Calculated properties

TiSi [Pnma, orthorhombic], (101) slab, outer planes as cut: TiSi/Ti/Ti/TiSi at depths of 0.0/1.0/1.4/2.4 Å, axes: 6.5 × 3.6 × 5.0 Å by optB88-vdW//rev-vdW-DF2 (remark: not checked against measurements) → workfunction 4.42 eV
adsorbate-free Si(100) with buckled Si-Si dimers in a p(2×2) arrangement, surface Si atom (bonded to 3 Si, and to Mo of the adsorbate; 0.3 Å below the adsorbate-free surface's top heavy atom) beside the adsorbed product of the step MoO2Cl2 → MoO2Cl* + Cl*, surface coverage 0.85 nm⁻² by r²SCAN ΔSCF on r²SCAN+rVV10 geometries (remark: its lab check passed, but had no case like this; the product may have lower forms) → Si 2p3/2 initial-state shift vs. the substrate line 0.03 eV
Pt [Fm-3m], Cl trapped at a vacancy, Cl next to 9 Pt, including the vacancy's formation, Cl taken from Cl2 gas by r²SCAN+rVV10 on rescaled r²SCAN geometries (remark: not checked against measurements; run without spin, though r2SCAN would give the crystal moments) → solution energy E_sol excluding zero-point energy 2.50 eV, ΔE_sol (with r2SCAN ZPE correction) 2.52 eV
cubic BN, point defect Co_B, within the relaxation time approximation at 300 K, 1 × 10^20 defects per cm^3, each with charge -1 and 3 unpaired electrons, no scattering by free carriers by r²SCAN + T-matrix and Boltzmann transport (remark: this method missed its lab check on dopants that give free carriers; the defect's scattering is probably a little low; leaves out scattering by the defect's spin or reorientation) → 50% accumulation frequency of the lattice thermal conductivity 10 THz, phonon MFP Λ at κ_cum/κL = 50% 100 nm
shorted SrRuO₃(001)/PbTiO₃(001)/SrRuO₃(001) MFM stack (tetragonal P4mm ferroelectric, RuO₂ electrode termination), 17 cation planes thick, ending in PbO, cubic perovskite SrRuO3 strained to fit the film, abrupt single-domain model, with Sr in place of all the outermost cations at its top interface, polarized toward the top interface, planes counted from the interface that the polarization points away from by r²SCAN+rVV10 (remark: not checked against measurements) → mean cation Bader charge q_Bader in cation plane 1 1.45 e, mean cation Bader charge q_Bader in cation plane 2 2.31 e, mean cation Bader charge q_Bader in cation plane 3 1.44 e, mean cation Bader charge q_Bader in cation plane 4 2.32 e, mean cation Bader charge q_Bader in cation plane 5 1.44 e, mean cation Bader charge q_Bader in cation plane 6 2.32 e
amorphous SiO2 with 4.1 F per nm², reaction F* + BuSH → SBu* + HF (BuSH = butanethiol), 1.45 nm² cell by rev-vdW-DF2//r²SCAN+rVV10 (remark: not checked against measurements; one patch of a glass that a learned potential made; the slab has a lower form) → reaction energy to the adsorbed products, relative to the separated reactants 0.27 eV, ΔE_rxn (separated reactants → separated products) 0.55 eV, energy of desorption of the volatile product 0.28 eV
gas-phase dissociative ionization e⁻ + SnCl3(NEtMe) → SnCl3⁺ + NEtMe + 2 e⁻ by ωB97M-V//ωB97X-D3(BJ) (remark: not checked against measurements) → thermodynamic threshold (T = 0 K) 11.16 eV
HfCl₄ [P2/c, monoclinic] by r²SCAN+rVV10//rev-vdW-DF2 (remark: not checked against measurements; has imaginary modes) → E_form -2.17 eV per atom [observed: formation enthalpy -236.66 kcal/mol (298 K, chlorination calorimetry)]
bare W(110) surface, tetrakis(dimethylamido)hafnium adsorbed on a full inhibitor layer of C6H6 (bound by C6H6 → C6H5* + ½ H2; 2.7 per nm²), 1.48 nm² supercell by rev-vdW-DF2//r²SCAN+rVV10 (remark: not checked against measurements) → energy of molecular adsorption, with negative values meaning bound -0.79 eV
the reaction SiBr2CH3* → SiBrCH3* + Br* on Mo(110) by r²SCAN+rVV10//rev-vdW-DF2 (remark: the same calculation in rev-vdW-DF2 missed its lab check; a reactant or product has no intact minimum; further bonds break past the saddle) → Ea from the adsorbed reactant 0.13 eV
dipolar dissociation (DD) channel e⁻ + HCS → H⁻ + [CS]⁺ + e⁻ (gas phase) by PBE0-D3(BJ)//ωB97X-D3(BJ) (remark: not checked against measurements) → thermodynamic threshold (T = 0 K) 13.08 eV
reaction HCl + Ga(OH)₂(SbH₂)(H₂O) → GaCl(OH)₂(H₂O) + SbH₃ in aqueous solution, 1 mol dm⁻³ in pure water, undissociated forms, no explicit solvent by PBE0-D3(BJ)/SMD//B3LYP-D4 (remark: checked against only a few measurements) → free energy of reaction ΔGr (T = 25 °C) -57.5 kJ mol⁻¹
4H-SiC, point defect Bi_Si, Wyckoff 2b site, 4-fold coordinated by C, mean neighbour distance 1.89 Å by r²SCAN with HSE06 band edges (remark: a lower state may be missing; a further charge may be stable; this method missed its lab check) → most positive stable charge 1 e
bare Ru(0001) surface, reaction NiCp2 → Ni(C5H5)* + C5H5* (NiCp2 = bis(cyclopentadienyl)nickel), 10 Pa gas pressure, 1.01 nm² cell by transition-state theory on rev-vdW-DF2//r²SCAN+rVV10 (remark: this method missed its lab check on sticking probabilities; a higher saddle may lie on the way; crowded by its periodic images; the adsorbed molecule has a nearly broken bond; the product can fall back, so it assumes a further step that takes 1 s; with estimated vibrations) → log10 of the net rate per site in s⁻¹ at 150 °C, ignoring competing reactions 3.6, log10 of the net rate per site in s⁻¹ at 250 °C, ignoring competing reactions 2.8, log10 of the net rate per site in s⁻¹ at 350 °C, ignoring competing reactions 2.2, log10 of the net rate per site in s⁻¹ at 450 °C, ignoring competing reactions 1.7
α-Si₃N₄, point defect B_N, at the 2a Wyckoff position with 3 Si nearest neighbours, average distance 1.73 Å by DFT-HSE06 → most positive stable charge 1 e, lowest stable defect charge state -2 e
Nb₂N [P3̄1m, trigonal], Co dissolved, element-rich limits at μi = μi(pure element) or where a vacancy formation energy reaches zero, other compounds neglected by optB86b-vdW on r²SCAN geometries (remark: the same calculation in r2SCAN missed its lab check; this route is in doubt) → Nb-rich equilibrium activation enthalpy of diffusion via V_Nb, with its most stable site as the zero of energy 5.35 eV, equilibrium Ea for Nb-vacancy-assisted diffusion from the ground-state site, N-rich 3.77 eV
O in place of one Si atom 4.4 Å below the Si-terminated C54-TiSi2(111) surface, axes a < b < c, O relaxes off the site by BEEF-vdW on rescaled rev-vdW-DF2 geometries (remark: the same calculation in rev-vdW-DF2 missed its lab check on pure metals; the clean surface is partly reconstructed) → O_Si defect formation energy with chemical potentials from gas-phase H₂O minus H₂ for O and the elemental solid for Si 1.87 eV
gaseous ReOF5, name: pentafluorooxorhenium by ωB97M-V without VV10//ωB97X-D3(BJ) (remark: not checked against measurements) → static isotropic electronic polarizability α_iso 7.50 Å³
substitutional H on an O site in amorphous indium zinc oxide (In/Zn = 2/1) by DFT-r2SCAN (remark: a learned potential made the glass; not checked against measurements) → SD over sites of the vacancy-filling reaction energy per H atom, H₂ gas as source, charge 0 before and +1 after filling, EF = E_CBM 0.45 eV, SD over sites of the vacancy-filling reaction energy per H atom, H₂ gas as source, charge +2 before and +1 after filling, EF = E_CBM 0.51 eV
the gas-phase ion-pair formation e⁻ + SiOI2 → SiOI⁺ + I⁻ + e⁻ by PBE0-D3(BJ)//ωB97X-D3(BJ) (remark: not checked against measurements) → thermodynamic threshold (T = 0 K) 8.57 eV
monoclinic (P21/c) ZrO₂ where Al occupies 3.12% of the cation sites and F occupies 1.56% of the anion sites, fully relaxed, single Zr₃₁AlO₆₃F SQS by r²SCAN+rVV10 (remark: not checked against measurements) → E − E_Pca2_1 -31.8 meV per formula unit
amorphous TiO2 with 4.1 OH per nm², reaction [C2H5O]* + Hf(NMe2)4 → NMe2* + [C2H5O]Hf(NMe2)3 (Hf(NMe2)4 = tetrakis(dimethylamido)hafnium) at a full inhibitor layer of ethanol (bound by EtOH + OH* → C2H5O* + H2O; 4.1 per nm²), less one molecule per cell,, 1.46 nm² cell by r²SCAN+rVV10 (remark: not checked against measurements; one patch of a glass that a learned potential made) → ΔE_rxn (separated reactants → separated products) 0.02 eV
gas-phase reaction ZrCp2Cl2 + HF → ZrCp2FCl + HCl by ωB97M(2)//PBE0-D3(BJ) (remark: not checked against measurements) → ΔrH(298 K) -6.1 kJ mol⁻¹
otherwise clean GaAs(110), reaction H* + H* → H2(g) (recombinative desorption) at two bonded surface atoms (Ga-H and As-H), 1.35 nm² cell by r²SCAN+rVV10 (remark: this method missed its lab check on barriers; a higher saddle may lie on the way) → forward reaction barrier, Ea,fwd 1.38 eV, Ea,rev (from adsorbed products) 1.29 eV
reaction H₃PO₄ + Mo(O)₂(OH)(OMo(O)₂(OH)) → P(O)(OH)₂(OMo(O)₂(OH)) + Mo(O)₂(OH)₂ in water, 1 mol dm⁻³ in pure water, undissociated forms, no explicit solvent by DLPNO-CCSD(T)/CBS//B3LYP-D4 plus ωB97M-V/SMD solvation (remark: checked against only a few measurements) → free energy of reaction ΔGr (T = 25 °C) 18.6 kJ mol⁻¹
I_ad on TiAl(110) (γ phase, Al-terminated) by RPBE//rev-vdW-DF2 (remark: the same calculation in rev-vdW-DF2 missed its lab check) → adsorption energy E_ads (negative = bound) -2.19 eV, formation energy ΔEf with respect to gaseous HI and H₂ -1.15 eV
InGaZnO₄ quenched into the amorphous state at 3 K ps⁻¹, Ga atom (bonded to 4 O; 3.78 Å from the defect) at interstitial H (charge -1; as H on metal; nearest metals In at 1.8 Å, Ga at 2.1 Å, Ga at 2.6 Å, Ga at 2.8 Å and Ga at 2.8 Å) by LAK on r²SCAN geometries (remark: such values missed their lab check; a learned potential made the glass; usually not the lowest form at this charge; includes a lasting rearrangement of the glass) → gallium-71 quadrupolar coupling C_Q 16.6 MHz
bare Ir(111), C atom (in CH3; bonded to 3 H, and to 2 Ir of the surface; one of 2 alike) of reacted SiMe3(NHSiMe3) (split into C4H13NSi2 (on Ir) and 2 × CH3 (on Ir)), coverage 0.98 per nm² by RPBE ΔSCF on r²SCAN+rVV10 geometries (remark: not checked against measurements; other products may be lower) → core-level C 1s binding-energy shift (relative to C bonded to 3 H and Si in gaseous SiMe3(NHSiMe3), after adding the adsorbate-free surface's work function) 0.38 eV
missing oxygen atom in amorphous In-Zn oxide with an In-to-Zn atomic ratio of 1:5, model 4 (150 atoms/cell) by HSE06 + transition-state theory with r²SCAN prefactors (remark: a learned potential made the glass; not checked against measurements; the highest saddle's energy is only estimated) → base-10 logarithm of the defect diffusivity in cm²/s at 100 °C in the +2 charge state -17.3, base-10 logarithm of the defect diffusivity in cm²/s at 200 °C in the +2 charge state -13.8, base-10 logarithm of the defect diffusivity in cm²/s at 300 °C in the +2 charge state -11.6, base-10 logarithm of the defect diffusivity in cm²/s at 400 °C in the +2 charge state -10.0
splitting of a free TiCl₃(OAc) molecule into neutral TiCl₂(OAc) and Cl fragments by B2GP-PLYP-D3(BJ)//ωB97X-D3(BJ) (remark: not checked against measurements) → bond cleavage energy at 0 K 3.40 eV
SiMe3(NMe2) adsorbed on amorphous Al2O3 with 7.2 F per nm², not dissociated, surface concentration 0.90E14 cm-2 by ωB97M-V//r²SCAN+rVV10 (remark: not checked against measurements; one small patch, and a learned potential made the glass; the surface is metastable, as it has a lower form; a bond of the surface opens) → adsorption energy (negative if bound) -2.00 eV
isolated neutral Cu–Os diatomic system, lowest state found, head-on (180° c.m. scattering), c.m. energies by scalar-relativistic r²SCAN (remark: not checked against measurements; lacks spin-orbit coupling, which matters here) → distance of closest approach r0 at E = 1 eV 1.805 angstrom, distance of closest approach r0 at E = 3 eV 1.714 angstrom, distance of closest approach r0 at E = 10 eV 1.543 angstrom, distance of closest approach r0 at E = 30 eV 1.331 angstrom, distance of closest approach r0 at E = 100 eV 1.084 angstrom